formula	symmetry	system	functional	result
γ-tungsten oxide (W18O49)	-	biaxially strained by +1.5% in the (001) plane, cell otherwise fixed	MS-PBEl	density of states N(E) averaged over approximately EF ± 0.4 eV 0.190 states/eV per atom
PuB2C	R-3m	+4.5% biaxial strain in the (10-10) plane	PBEsol	mean atomic volume 11.7 A^3/atom